Computed values

Calculations on C substituting for O (5-fold site) in MgCu2O3 [Pmmn] (8.33% C) with r²SCAN yield a near-Fermi-level density of states (DOS, window half-width ≈ 0.4 eV) of 0.291 states/eV per atom.

Calculations on monoclinic Sc3GaAl2N6 [Pm, #6] with HSE06 yield a calculated widest gap in the density of states around EF of 2.082 eV and a calculated HOMO-LUMO gap of 2.082 eV.

With PBEsol, we obtain for cubic MnFe2Ge [F-43m, #216] (remark: without LO-TO splitting) a maximum zone-center phonon frequency (no LO-TO splitting) of 269 cm^-1.

With PBEsol, we obtain for YNiCuZn [R3m] a calculated band gap of 0.00 eV.